First-principles data

Calculations on Ba3YIr2O9 [P-3m1] with hybrid DFT (HSE06) yield a computed minimum direct band gap of 0.58 eV.
With r2SCAN+rVV10, we obtain for Ca4GeBr4 [C2/m] a dNN(Ca–Ge) of 2.81 Å and a dNN(Ca–Br) of 2.97 Å.